Computed values

When a surface Al atom (bonded to F and 4 O, and to F of the adsorbate; 1.8 Å below the adsorbate-free surface's top heavy atom) beside intact adsorbed CHF3 on amorphous Al2O3 with a surface fluorine density of 7.2 nm⁻² (at a coverage of 0.90/nm²) is calculated with r2SCAN ΔSCF on r2SCAN+rVV10 geometries (remark: its lab check passed, but had no case like this; one small patch, and a learned potential made the glass; the surface is metastable, as it has a lower form), the Al 2p3/2 binding energy shift relative to the substrate peak is 0.99 eV, the initial-state Al 2p3/2 chemical shift referenced to the substrate signal is 0.76 eV and the Al 2p3/2 final-state shift vs. the substrate line is 0.23 eV.